Simulation summary

Crystal  Method  Nb-Cl bond distance to the departing ligand in the reactant complex [Å]  Total Mayer-Wiberg bond order to the leaving ligand  Relaxed bond force constant k_relaxed for the bond that dissociates [N/m]  net Bader charge on the leaving group in the reactant [e]  D_e (frozen fragment geometries) [kJ/mol]
the gas-phase reaction NbF4Cl → NbF4 + Cl  PBE0-D3(BJ)  2.256  1.06  266  -0.49  442
the gas-phase reaction NbCl3 → NbCl2 + Cl  PBE0-D3(BJ)  2.283  1.01  211  -0.58  439